SnCs$_{2}$Br$_{2}$Cl$_{4}$ (space group I4/mmm), Se$_{Br}$ defect, sublattice concentration 1/8
functional: r2SCAN+D3(BJ)
net magnetic moment of the simulation cell (spin only): 1 μ_B
largest local spin magnetic moment μ$_{spin}$: 0.518 μ_B

MoV$_{3}$ (space group Cmcm)
functional: LDA
electronic DOS in a window of about ±0.2 eV centered on the Fermi energy: 1.347 states/eV per atom

Ga$_{2}$AuRhSr (space group P4/nmm), (110) slab, 6.5 Å thick film
functional: HSE06
remark: doubtful: it includes the strain energy of another functional's geometry
surface formation energy: 1.06 J/m^2

Hf$_{3}$Ba$_{3}$AsP$_{5}$ (space group Cm)
functional: LDA
electronic DOS in a window of about ±0.4 eV centered on the Fermi energy: 0.224 states/eV per atom

Ba6MgPbO2 (space group Fm-3m)
functional: SevenNet-0 (machine-learned potential)
bulk modulus B: 39 GPa

Rb$_{5}$H$_{3}$Cl$_{2}$ (space group C2/m), neutral V$_{H}$ defect (6-fold site), calculated in a cell of 30 atoms
functional: DD-r2SCANH
calculated largest gap near E$_{F}$: 2.891 eV
calculated occupied-unoccupied gap: 2.776 eV
net magnetic moment of the simulation cell (spin only): 1 μ_B
largest local spin magnetic moment μ$_{spin}$: 0.018 μ_B

ThCr2Si2-type ErFe2Ge2
functional: r2SCAN
electronic DOS in a window of about ±0.2 eV centered on the Fermi energy: 1.589 states/eV per atom
near-E$_{F}$ spin polarization: -69.87 %
largest local spin magnetic moment μ$_{spin}$: 2.631 μ_B

Au2SbTe (space group R-3m), (11-20) surface, 4.0 Å film
functional: HSE06
remark: doubtful: it includes the strain energy of another functional's geometry
surface formation energy: 0.51 J/m^2

GaHf$_{2}$C (space group R3m), Sn$_{Ga}$ defect, sublattice concentration 1/7
functional: BEEF-vdW
remark: doubtful
ΔE$_{sub}$: -0.09 eV

NiPd$_{3}$ (space group I4/mmm), (100) slab, 7.6 Å thick film
functional: LDA
electronic DOS in a window of about ±0.2 eV centered on the Fermi energy: 1.828 states/eV per atom
near-E$_{F}$ spin polarization: -41.51 %
largest local spin magnetic moment μ$_{spin}$: 0.870 μ_B

SnYMg$_{14}$ (space group P-6m2), neutral Y$_{Mg}$ defect (next to 10 Mg and 2 Y), 32-atom host supercell, chemical potentials taken from the elemental phases
functional: PBEsol
energy of formation: 0.18 eV

PtCo$_{4}$Fe (space group P6/mmm)
functional: PBEsol
C13: 131.5 GPa
C33: 413.3 GPa
C44: 52.13 GPa
largest local spin magnetic moment μ$_{spin}$: 2.675 μ_B
Poisson's ratio from the Hill-averaged bulk and shear moduli: 0.329
v$_{L}$ (polycrystal): 5.499 km s⁻¹

Au$_{2}$Pd$_{10}$SbAs (space group I4/mmm)
functional: HSE06
electronic DOS in a window of about ±0.4 eV centered on the Fermi energy: 0.323 states/eV per atom

PdY$_{2}$Ca (space group P4/mmm), (110) slab, 7.5 Å thick film
functional: HSE06
electronic DOS in a window of about ±0.2 eV centered on the Fermi energy: 0.713 states/eV per atom

TaFePb$_{2}$O$_{6}$ (space group I4/m), (100) slab, 8.4 Å thick film
functional: r2SCAN
remark: not the ground state
electron affinity: 4.69 eV

AgAuMgBa (space group R3m)
functional: optB86b-vdW
remark: doubtful: it includes the strain energy of another functional's geometry
ΔE$_{f}$: -0.48 eV per atom

In$_{3}$Au$_{2}$IrY$_{3}$ (space group P-62m), (10-10) slab, 6.6 Å thick film
functional: PBEsol
surface formation energy: 1.40 J/m^2

Ta2Se (space group P4/nmm), Zn substituting for Ta (14-fold site), 1 in 16
functional: r2SCAN+D3(BJ)
a: 3.347 Å
c-axis length: 9.968 Å
average distance from the impurity site to the 14 nearest atoms: 3.015 Å
ΔV/V (per-atom volumes): -0.397 %

AlGaHgS$_{3}$Se (space group P1), neutral V$_{Ga}$ defect, calculated in a cell of 35 atoms
functional: r2SCAN
mean radial shift ⟨Δr⟩ of the defect's first neighbours (negative if inward): 0.073 Å
largest atomic shift in the host crystal: 0.873 Å

Ge$_{3}$C$_{2}$ (space group I-4m2), neutral V$_{Ge}$ defect (site 4 of 4), calculated in a cell of 50 atoms
functional: PBEsol
electronic DOS in a window of about ±0.4 eV centered on the Fermi energy: 0.007 states/eV per atom

BiYIr$_{4}$O$_{12}$ (space group C2/m)
functional: HSE06
remark: doubtful: the cell isn't fully relaxed
ΔE$_{f}$: -1.12 eV per atom

AlCo$_{2}$Fe$_{2}$ (space group R-3m)
functional: EAM (force field)
remark: without LO-TO splitting
highest optical phonon frequency at Γ: 346 1/cm

Sn$_{6}$AuPd$_{8}$ (space group R-3)
functional: PBEsol
cell volume per atom: 18.9 Å³/atom

AuPt$_{2}$Sr$_{6}$ (space group P-31m)
functional: PET-MAD-S 1.6 (machine-learned potential)
Hill-averaged shear modulus G$_{H}$: 12.51 GPa
polycrystalline Young's modulus (Hill): 32.55 GPa
C11: 43.84 GPa
C12: 19.86 GPa
C13: 19.45 GPa
C33: 40.68 GPa